First-principles data

C18H16S2 [P21/c, no. 14] was studied in optB88-vdW, where its conduction-band effective mass equals 2.70 m_e.
Zr2La2S7 [Fd-3m, no. 227] was studied in r2SCAN meta-GGA, where its volume per atom equals 25.0 Å3/atom.
Within r²SCAN-L, Ga2In2AsSb3 [R-3m, no. 166] is found to have a volume per atom of 24.9 Å3/atom.
Within DFT (PBEsol), Mo5Ti2 [I4/mmm, no. 139] (remark: without LO-TO splitting) is found to have a highest-frequency Γ mode without LO–TO splitting of 290 cm^-1.
FeZnO2 [Pmmm, no. 47] was studied in r2SCAN meta-GGA, where its net magnetization equals 0.00 Bohr magnetons per atom.
Ga2BN3 [Imm2, no. 44] (at 10 GPa) was studied in WC (remark: doubtful), where its conduction-band effective mass equals 0.39 m_e.
ilmenite-type ZnGeO3 [R-3, no. 148] was studied in MACE-MPA-0 (machine-learned potential), where its formation energy equals -1.70 eV/atom.
HfZrTi2V2Ru2 [P-4m2] was studied in r2SCAN meta-GGA (remark: not the ground state; doubtful), where its formation energy equals -0.39 eV/atom.